Calculated properties

According to GAM, monoclinic Nb4GeSe8 (#12) (remark: doubtful: it includes the strain energy of another functional's geometry) has a formation energy of -0.35 eV/atom.
According to hybrid DFT (HSE06), monoclinic CdBe2Se3 (#9) has a formation energy of -0.83 eV/atom.
According to DFT (PBEsol), orthorhombic Bi4S2SeTe3 (#44) has a formation energy of -0.06 eV/atom.
At the LAK level, CdGaNO (Pca21) (remark: doubtful: it includes the strain energy of another functional's geometry) shows a formation energy of -1.02 eV/atom.
According to DFT (PBEsol), monoclinic Hf2Mo3Si4 (#14) has a formation energy of -0.72 eV/atom.
At the hybrid DFT (HSE06) level, CoNi2Au6Ga6 (R3) (remark: doubtful: it includes the strain energy of another functional's geometry) shows a formation energy of -0.08 eV/atom.
At the hybrid DFT (HSE06) level, tetragonal TiPtAuCu (#119) (remark: doubtful: it includes the strain energy of another functional's geometry) shows a formation energy of -0.54 eV/atom.
According to hybrid DFT (HSE06), orthorhombic CsRbAgP (#40) has a formation energy of -0.33 eV/atom.
At the r2SCAN+SOC level, orthorhombic YZn2Ge2 (#63) shows a formation energy of -0.41 eV/atom.
At the MACE-MPA-0 (machine-learned potential) level, tetragonal Mg4CoIr3Sn4 (#121) shows a formation energy of -0.28 eV/atom.
According to hybrid DFT (HSE06), monoclinic In3GaAl8As12 (#8) (remark: doubtful: it includes the strain energy of another functional's geometry) has a formation energy of -0.55 eV/atom.
According to vdW-DF-cx, MgZr3Rh4 (R-3m) (remark: doubtful: it includes the strain energy of another functional's geometry) has a formation energy of -0.78 eV/atom.